Task: estimate the harmonic transition-state theory on optB88-vdW//rev-vdW-DF2 result for H2O* → OH* + H* on Ru(10-15) already carrying 5.9 × 10¹⁴ C2H5/cm² (cell cross-section 1.35 nm^2) (remark: the same calculation in rev-vdW-DF2 missed its lab check on clean surfaces' barriers; the layer has a lower arrangement that the search missed; the search may have missed a lower arrangement of the layer; any barrier to entering the layer is left out).
Answer: log10 of the reaction probability per collision from the gas (300 °C, if the layer doesn't block it) -4.8